HLE17 predicts that a (001) film of LaCuIn2 (about 11 Å thick (on the ordered crystal's own axes), with Cd for the outermost In) has a N(E) within ~0.2 eV of EF of 1.313 states/eV per atom.
hybrid DFT (HSE06) predicts that WB2 [R-3m] has a N(E) within ~0.2 eV of EF of 0.100 states/eV per atom.
DFT (r2SCAN) predicts that the (110) face of RuRh4Al5 [P4/mmm] (4.2 Å thick) has a N(E) within ~0.2 eV of EF of 0.614 states/eV per atom.
DFT (PBEsol) gives Ag3Cu2 [R-3m] a N(E) within ~0.2 eV of EF of 0.277 states/eV per atom, a GH of 36.47 GPa, an E_Hill of 100.2 GPa, a single-crystal elastic constant C11 of 189.3 GPa, a single-crystal elastic constant C12 of 107.8 GPa and a single-crystal elastic constant C13 of 96.35 GPa.
DFT (PBEsol) gives the (010) face of Y6SiTe3S2 [C2/m] (12.2 Å thick) a N(E) within ~0.2 eV of EF of 0.489 states/eV per atom.
DFT (PBEsol) predicts that the (11-20) face of Ru3Ir2Ni [P3m1] (4.0 Å thick) has a N(E) within ~0.2 eV of EF of 1.788 states/eV per atom.
EV93 gives the (0001) face of NbNi3 [R-3m] (6.4 Å thick) a N(E) within ~0.2 eV of EF of 0.657 states/eV per atom.
DFT (LDA) predicts that AgCu6 [Immm] has a N(E) within ~0.2 eV of EF of 0.274 states/eV per atom.
rev-vdW-DF2 gives the (010) surface of TaRh2 [Cmmm] (11.9 Å film) a N(E) within ~0.2 eV of EF of 0.594 states/eV per atom.
hybrid DFT (HSE06) gives the (110) face of Hf4TiN5 [I4/m] (19.9 Å thick) a N(E) within ~0.2 eV of EF of 0.334 states/eV per atom.
DFT (PBEsol) predicts that the (101) face of yttrium tetraboride [P4/mbm] (5.2 Å thick) has a N(E) within ~0.2 eV of EF of 0.303 states/eV per atom.
hybrid DFT (HSE06) gives TiCu2Al4 [R3m] a N(E) within ~0.2 eV of EF of 0.378 states/eV per atom.
DFT (r2SCAN) gives the (11-20) face of BaInGe [P3m1] (9.1 Å thick) a N(E) within ~0.2 eV of EF of 0.587 states/eV per atom.
DFT (PBEsol) gives MnFe5Ni4 [P4mm] a N(E) within ~0.2 eV of EF of 0.914 states/eV per atom, a spin polarization near the Fermi level of 14.75 %, a GH of 86.10 GPa, an E_Hill of 226.5 GPa, a single-crystal elastic constant C11 of 406.0 GPa and a single-crystal elastic constant C12 of 40.82 GPa.
MVS gives the (11-20) face of MgHf4InN2 [P-6m2] (8.0 Å thick) a N(E) within ~0.2 eV of EF of 0.502 states/eV per atom.
WC gives the (100) face of BaPtPdIn2 [P4/nmm] (9.5 Å thick) (remark: doubtful: the cells may differ in a second way, such as a distortion that only some of them made, so their differences needn't come from the stated change) a N(E) within ~0.2 eV of EF of 0.533 states/eV per atom.
DFT (PBEsol) predicts that layered LiMoO2 [R-3m] has a N(E) within ~0.2 eV of EF of 0.240 states/eV per atom and a mean Fermi speed of 6.606 10⁵ m/s.
MS-B86bl gives the (100) face of SrPd2Sb2 [P4/nmm] (11.6 Å thick) a N(E) within ~0.2 eV of EF of 0.479 states/eV per atom.
hybrid DFT (HSE06) gives the (10-10) face of Ti2Al [P-62m] (8.7 Å thick) a N(E) within ~0.2 eV of EF of 0.399 states/eV per atom.
DFT (LDA) gives the (100) face of molybdenum diphosphide [Cmc21] (7.8 Å thick) a N(E) within ~0.2 eV of EF of 0.764 states/eV per atom.
DFT (r2SCAN) predicts that TiPt5 [Cmmm] has a N(E) within ~0.2 eV of EF of 0.780 states/eV per atom.
HSE12s gives the (001) face of PtCu2 [I41/amd] (16.7 Å thick) a N(E) within ~0.2 eV of EF of 0.252 states/eV per atom.
DFT (PBEsol) gives the (110) face of ScZrPtPd [F-43m] (7.0 Å thick) a N(E) within ~0.2 eV of EF of 0.680 states/eV per atom.
vdW-DF-cx predicts that SrAgIn [P-62m] has a N(E) within ~0.2 eV of EF of 0.600 states/eV per atom.
DFT (PBEsol) gives the (100) face of La2Ir2Pt2P3 [I-4m2] (4.1 Å thick) a N(E) within ~0.2 eV of EF of 0.606 states/eV per atom.
DFT (r2SCAN) gives the (010) face of Ag2NiGaF8 [Cmmm] (11.1 Å thick) a N(E) within ~0.2 eV of EF of 0.290 states/eV per atom, a spin polarization near the Fermi level of 86.95 % and a maximum local spin moment of 1.552 μB.
rMS-RPBEl gives BaHfAs2 [P63/mmc] a N(E) within ~0.2 eV of EF of 0.173 states/eV per atom.
DFT (PBEsol) predicts that a (10-11) surface slab of iron monostannide (thickness ~8 Å, Ge replacing the outermost Sn atoms) has a N(E) within ~0.2 eV of EF of 0.890 states/eV per atom, a spin polarization near the Fermi level of -31.71 % and a maximum local spin moment of 2.218 μB.
DFT (LDA) gives the (110) surface of AuCu [Pm-3m] (8.6 Å film) (remark: doubtful) a N(E) within ~0.2 eV of EF of 0.282 states/eV per atom.
DFT (PBEsol) gives trimanganese silicide [Pmmn] (remark: doubtful) a N(E) within ~0.2 eV of EF of 0.937 states/eV per atom, a spin polarization near the Fermi level of -3.18 %, a GH of 65.87 GPa, an E_Hill of 176.0 GPa, a maximum local spin moment of 1.817 μB and a Poisson's ratio νH in the Hill approximation of 0.336. In the lab, Mn3Si (D0_3, Fm-3m) shows an ordered moment of 0.19 μB (for Mn, 4.2 K, B/D sites).
r²SCAN+D3(BJ)-ATM+SOC predicts that the (100) surface of LaRhSn3 [I4mm] (9.5 Å film) has a N(E) within ~0.2 eV of EF of 0.468 states/eV per atom.
HISS predicts that the (100) face of PdGaAl [I4mm] (5.0 Å thick) has a N(E) within ~0.2 eV of EF of 0.290 states/eV per atom.